According to rev-vdW-DF2, MnHfO2Br2 (Pmm2) (+3.6% uniaxial strain along [010]) has a maximum first-shell bond length around manganese of 2.512 Å and a mean transverse strain ε_trans of -1.043 %.

According to GGA-PBEsol, MnCoB4 (Pmm2) (-1.2% biaxial strain in the (001) plane) has a maximum first-shell bond length around manganese of 2.108 Å and an out-of-plane strain normal to (001) of 0.374 %.

At the GGA-PBEsol level, CdMnTe2 (#8) (-1.5% uniaxial strain along [100]) shows a maximum first-shell bond length around manganese of 2.696 Å and a mean transverse strain ε_trans of 0.517 %.

According to GGA-PBE, MnFe2Ni3 (#51) (+1.5% uniaxial strain along [001]) has a maximum first-shell bond length around manganese of 2.545 Å and a mean transverse strain ε_trans of -0.581 %.

At the GGA-PBEsol level, Mn2Fe3 (#69) shows a maximum first-shell bond length around manganese of 2.425 Å.

According to GGA-PBEsol, Mn4NiZn5 (#65) (+1% biaxial strain in the (001) plane) has a maximum first-shell bond length around manganese of 3.047 Å and an out-of-plane strain normal to (001) of -1.681 %.